LaY (space group Pmmn, #59) was studied in r²SCAN, where its smallest yttrium–yttrium separation d_min equals 3.66 Å and its smallest lanthanum–lanthanum separation d_min equals 3.67 Å. MgYZn2 (space group P63/mmc, #194) was studied in r²SCAN, where its ħω_p (intraband, unscreened) equals 3.62 eV, its minimum unscreened ħω_p over polarizations equals 2.97 eV, its lowest plasmon energy equals 12.54 eV, its plasmonic quality factor −ε1/ε2 at 633 nm equals 0.05, its solar-weighted absorptance of an optically thick sample equals 43 % and its visible light transmittance of a 10 nm film equals 22 %.